Computed values

Calculations on a (100)-oriented film of V₆Mo (approximately 9 Å thick, {332} in cubic notation) with BEEF-vdW yield a density of electronic states g(E) within roughly 0.2 eV on either side of the Fermi level of 1.377 states/eV per atom.
Calculations on BaZn₂Si₂ [I4/mmm] with BEEF-vdW yield a density of electronic states g(E) within roughly 0.2 eV on either side of the Fermi level of 0.194 states/eV per atom.